Simulation summary

PBEsol on HSE06 geometries run on wurtzite AlN [P63mc], Sc on Al's site next to a vacancy of N, charge -2, spin 1/2, about C1 symmetry, nucleus: Al with 4 N at 1.85 to 1.90 Å, 5.28 Å from the atom with the most spin finished: quadrupole coupling constant CQ(²⁷Al) = -3.42 MHz, spin density integrated over the atom's Voronoi cell = 0.010 electrons